Simulation summary

crystal & theory & remark & bond dissociation enthalpy at 298 K [kJ/mol] \\
\hline
gas-phase reaction BMe3(CO) → BMe3 + CO & ωB97M(2)//PBE0-D3(BJ) & this method missed its lab check & 6.7 \\